Simulation summary

* AlY2 (space group Pnma, orthorhombic), (010) facet, film thickness 10.1 Å: PET-OMat-S (machine-learned potential) surface energy σ 1.01 J/m^2
* MnK2I6 (space group Fm-3m, cubic): PET-OMat-S (machine-learned potential) bulk elastic modulus 10 GPa
* Sr8Ca (space group I4/mmm), (110) surface, 17.6 Å film: r²SCAN+rVV10 surface energy σ 0.43 J/m^2
* Zn2Si2PSb3 (space group C2): r²SCAN (remark: doubtful: it includes the strain energy of another functional's geometry) enthalpy of formation -0.09 eV per atom